Formula & Symmetry & System & Functional & Remark & Result \\
\hline
NiSi$_{2}$ & #225 & cubic fluorite, shear plane (111), shear direction [11$\bar{2}$], all other σ$_{ij}$ = 0 & r2SCAN meta-GGA & - & stiffness of the softest long-wavelength acoustic mode at a shear strain of 23.8% 12.3 GPa \\
AlN & F-43m & in tension along [110], other stresses relaxed & r2SCAN meta-GGA & - & effective elastic modulus of the slowest sound wave at tensile strain ε = 17.5% 7.1 GPa \\
AlAs & #216 & uniaxial tension along [100] superimposed on a constant hydrostatic pressure of 8 GPa, other stress components relaxed, stress and strain relative to the hydrostatic state & r2SCAN meta-GGA & - & effective elastic modulus of the slowest sound wave at tensile strain ε = 17.5% 3.2 GPa; effective elastic modulus of the slowest sound wave at tensile strain ε = 20% 0.7 GPa \\
MoSi2 & P6222 & C40 structure, in tension along [10-10], other stresses relaxed & r2SCAN meta-GGA & treated as a metal, though r2SCAN gives it a small gap & effective elastic modulus of the slowest sound wave at tensile strain ε = 12.5% 24.7 GPa \\
ZrN & #225 & sheared along [1$\bar{1}$0] on the (110) plane with hydrostatic pressure held at 4 GPa, remaining stresses relaxed, stress and strain referenced to the hydrostatically compressed crystal & r2SCAN meta-GGA & - & stiffness of the softest long-wavelength acoustic mode at a shear strain of 10.5% 85.6 GPa \\
Ni3Si & Pm-3m & L12 structure, in tension along [110], other stresses relaxed & r2SCAN meta-GGA & past the first instability in r2SCAN & effective elastic modulus of the slowest sound wave at tensile strain ε = 5% 54.8 GPa; effective elastic modulus of the slowest sound wave at tensile strain ε = 8.1% 17.3 GPa \\
ZrO2 & Pca21 & polar orthorhombic structure, axes b < c < a, in shear on (001) along [010], other stresses relaxed & r2SCAN meta-GGA & - & stiffness of the softest long-wavelength acoustic mode at a shear strain of 9.6% 7.9 GPa \\
BeSe & #216 & (111)[11$\bar{2}$] shear loading, all other σ$_{ij}$ = 0 & r2SCAN meta-GGA & - & stiffness of the softest long-wavelength acoustic mode at a shear strain of 42% 6.4 GPa \\
Ti2AlC & P63/mmc & MAX-phase structure, in tension along [2-1-10], other stresses relaxed & r2SCAN meta-GGA & - & effective elastic modulus of the slowest sound wave at tensile strain ε = 20% 5.5 GPa \\
TaAl$_{3}$ & #139 & D0₂₂, ideal shear in the (110)[1$\bar{1}$1] system, relaxed (other stresses zero) & r2SCAN meta-GGA & past the first instability in r2SCAN & stiffness of the softest long-wavelength acoustic mode at a shear strain of 21% -7.6 GPa \\